Simulation summary

| Compound | Symmetry | Method | Atomic volume [Å^3/atom] |
|---|---|---|---|
| orthorhombic Sr2FeC2N2 | Ibam | DFT (r2SCAN) | 14.3 |
| orthorhombic samarium palladium oxide Sm2PdO4 | Cmce | DFT (r2SCAN) | 13.9 |
| tetragonal La-Fe-Ga compound La2FeGa10 | I4/mmm | DFT (r2SCAN) | 19.3 |
| Ge2V3O8 | Cmce | hybrid DFT (HSE06) | 10.8 |